Computed values

With r2SCAN+rVV10, we obtain for a surface Ru atom (bonded to O and 9 Ru, and to Br of the adsorbate; 1.2 Å below the adsorbate-free surface's top heavy atom; one of 3 alike) beside intact adsorbed HfBr4 on Ru(0001) slab with an ordered (2×2) overlayer of O adatoms in threefold hcp positions (¼ monolayer) (coverage 0.99 per nm²) (remark: partly dissociated, with a bond stretched by over 18%; a bond of the surface opens) a Ru-O bond distance of 2.00 Å, a minimum bond distance r_min(Ru–Ru) of 2.58 Å, a d_max(Ru–Ru) of 2.82 Å and an interatomic distance of the Ru-Br bond (substrate to adsorbate) of 2.84 Å.